Computed values

Within LAK with a full core hole on r²SCAN geometries, an O atom (neighbours Zn at 2.05 Å (which has 5 O), In at 2.18 Å (5 O), In at 2.21 Å (6 O), In at 2.31 Å (6 O)) in a-InGaZnO₄ (low density, 4.75 g/cc) (no defects, quench no. 1, restructured to lower energy, spectral broadening 1 eV, energy calibration based on the experimental peak position of ZnO) (remark: not checked against measurements; a learned potential made the glass) is found to have an absolute height of the 1st of 2 peaks in the oxygen K-edge absorption spectrum of 1.32 Mb and a maximum cross-section σ_max of O K-edge absorption peak 2 of 2 of 0.74 Mb.